First-principles data

According to HSE06 hybrid DFT, a cobalt-on-niobium substitution in cubic Al2Nb3C [P4132, cubic] (1 in 12) (remark: doubtful: it includes the strain energy of another functional's geometry) has a substitution energy of 2.6 eV.
According to PET-OMAD-S (machine-learned potential), a phosphorus-on-boron substitution (next to 1 B and 2 C) in orthorhombic YB2C [Pbam, orthorhombic] (1 in 16) has a substitution energy of 1.1 eV.
According to DFT (PBEsol), Ti substituting for Cu in triclinic CuWO4 [P-1] (1 in 4) (remark: not the ground state) has a substitution energy of -7.0 eV.
According to DFT (PBEsol), a cadmium-on-sodium substitution in monoclinic Cu2NaK3As2 [Pm, monoclinic] (1 in 4) (remark: doubtful) has a substitution energy of 1.1 eV.
According to HSE06 hybrid DFT, Sn substituting for Ge in Li2ZnGeS4 [Pc] (1 in 4) has a substitution energy of 0.0 eV.
At the r²SCAN+rVV10+SOC level, As substituting for Se (site 1 of 2) in Pb3SSe2 [P-1] (1 in 8) (remark: doubtful) shows a substitution energy of 1.4 eV.
According to r2SCAN meta-GGA, Si substituting for Co in D019 WCo3 [P63/mmc] (1 in 18) has a substitution energy of -0.6 eV.
According to SG4, a palladium-on-copper substitution (site 2 of 3) in tetragonal Cu5Mo [P4/mmm, tetragonal] (1 in 45) (remark: doubtful: it includes the strain energy of another functional's geometry) has a substitution energy of -0.2 eV.
At the r²SCAN+rVV10 level, Sc substituting for Ba (site 1 of 3) in Ba5Ta4O15 [P-3m1] (1 in 5) (remark: doubtful: it includes the strain energy of another functional's geometry) shows a substitution energy of 2.4 eV.
According to DFT-LDA, a hafnium-on-barium substitution in tetragonal GaZn2AuBa [I4mm, tetragonal] (1 in 5) has a substitution energy of 1.4 eV.
According to r2SCAN meta-GGA, an yttrium-on-praseodymium substitution in tetragonal Ru2PrP2 [I4/mmm, tetragonal] (1 in 5) has a substitution energy of 0.5 eV.
At the r2SCAN meta-GGA level, a chlorine-on-sulfur substitution in cubic Pd3S4 [Fd-3m, cubic] (1 in 32) shows a substitution energy of 0.1 eV.
At the HSE06 hybrid DFT level, a boron-on-copper substitution (site 1 of 2) in triclinic Nb2Cu3O8 [P-1, triclinic] (1 in 6) (remark: not the ground state; doubtful: it includes the strain energy of another functional's geometry) shows a substitution energy of -2.4 eV.
At the DFT-LDA level, a cadmium-on-gallium substitution in hexagonal GaPtSr [P63/mmc, hexagonal] (1 in 8) (remark: doubtful: it includes the strain energy of another functional's geometry) shows a substitution energy of 0.7 eV.
According to HSE06 hybrid DFT, a tungsten-on-niobium substitution in tetragonal Ir2Nb2Mg [P4/mbm, tetragonal] (1 in 12) has a substitution energy of 1.1 eV.
According to DFT (PBEsol), a nickel-on-aluminum substitution in AlNb2C MAX phase [P63/mmc, hexagonal] (1 in 8) (remark: doubtful) has a substitution energy of 1.5 eV.